Simulation summary

| Crystal | Symmetry | Case | Functional | Remark | Result |
|---|---|---|---|---|---|
| Ti₅InGa₂ | I4/mcm | In_Ti× (11-fold site), 32-atom cell | DFT-r2SCAN | - | density of states within about 0.4 eV of the Fermi energy 1.058 states/eV per atom |
| Pt₅InBi | P4/mmm | Sb_Bi, 1 in 4 | DFT (LDA) | - | density of states within about 0.4 eV of the Fermi energy 0.364 states/eV per atom |
| FeRhS₄(010) surface | P2₁/c | 11.0 Å film | DFT-PBEsol | - | E_surf 0.80 J/m2 |
| HfSn₂S₆ | P3̄m1 | As_S (site 1 of 3), 1 in 24 | r2SCAN+D3(BJ) | doubtful: the moment doesn't fit the electron count, so bands are partly filled on this k-mesh | net spin magnetisation per cell 0.778 Bohr magnetons; maximum atom-resolved spin moment 0.222 Bohr magnetons |
| Ga₂BP₃ | P3m1 | V_P× (next to 3 B and 1 Ga), 24-atom cell | DD-RSH-CAM | - | theoretical widest gap in the density of states around E_F 0.880 eV; theoretical HOMO-LUMO energy gap ΔE_HL 0.880 eV; net spin magnetisation per cell 1 Bohr magnetons; maximum atom-resolved spin moment 0.288 Bohr magnetons |
| CsZn₂BO₃Cl₂ | R32 | V_Cs×, 36-atom cell, from the pure elements | DFT-HSE06 | doubtful: it includes the strain energy of another functional's geometry | ΔE_f 6.19 eV |
| Ti₆WAl₅ | Cmmm | - | SevenNet-0 (machine-learned potential) | - | K_0 125 GPa |
| CoPdGe₂Si₂ | R3m | - | DFT-r2SCAN | - | theoretical energy band gap 0.00 eV |
| L12 Pt₃Sn | - | - | r2SCAN+D3(BJ)-ATM+SOC | - | density of states within about 0.2 eV of the Fermi energy 0.335 states/eV per atom; mean Fermi speed 2.590 10⁵ m/s |
| Y4Pt4GaSn5 | P1 | - | DFT-PBEsol | - | density of states within about 0.4 eV of the Fermi energy 0.474 states/eV per atom; energy relative to the composition-weighted average of Y₂Pt₂Ga₃ and Y₂Pt₂Sn₃ in their C2/m forms -1.032 meV/atom |
| AcHO2 | P21/m | (100) surface, 4.3 Å film | DFT-PBEsol | - | E_vac − E_CBM 1.53 eV |
| MnFeB3 | Cmcm | (001) surface, 10.3 Å film | DFT-PBEsol | - | net magnetic moment μ 0.62 μB per atom |
| FeIr₂Pd(112̄0) surface | R3̄m | 8.1 Å film | TM | doubtful: it includes the strain energy of another functional's geometry | E_surf 3.03 J/m2 |
| Pu₂TaRh₉(0001) surface | P3̄m1 | 6.8 Å film | DFT (LDA) | - | E_surf 2.22 J/m2 |
| Ta₂Ru₅As(100) surface | Pbam | 13.5 Å film | SCAN+rVV10 | - | density of states within about 0.2 eV of the Fermi energy 0.543 states/eV per atom |
| SmCd₂ | - | thin film exposing the (101̄0) face, about 9 Å thick, with Ag for the outermost Cd | DFT-PBEsol | - | electron work function 4.05 eV |
| AlMgZnSbO₆ | R3 | - | DFT-r2SCAN | - | formation energy per atom -2.30 eV/atom |
| Al2BNP2 | Cm | - | DFT-PBEsol | - | average volume per atom 13.8 A^3/atom |
| MoPtPdNi | P4mm | - | DFT-r2SCAN | - | density of states within about 0.4 eV of the Fermi energy 0.819 states/eV per atom |
| Ir3ZnGa2 | P4/mmm | (110) surface, 4.3 Å film | r2SCAN+SOC | - | density of states within about 0.2 eV of the Fermi energy 0.977 states/eV per atom |
| CsSnSb | P3m1 | Se_Sb, 1 in 9 | DFT-PBEsol | doubtful | substitution energy -0.28 eV |
| Ga₂GeSe | I4̄2d | - | DFT-r2SCAN | - | electron band mass 0.05 m_0 |
| HfNi2Si2 | I4/mmm | Bi substituting for Ni, 25% Bi | vdW-DF3-opt2 | - | density of states within about 0.4 eV of the Fermi energy 0.457 states/eV per atom |
| CaGa₂As₂ | P6₃/mmc | Bi_As, 6.25% Bi | DFT-r2SCAN | - | length of lattice vector a 4.005 angstrom; c-axis length 16.77 angstrom; mean dopant-site bond length (CN = 3) 2.682 angstrom; volumetric strain based on volume per atom 1.759 % |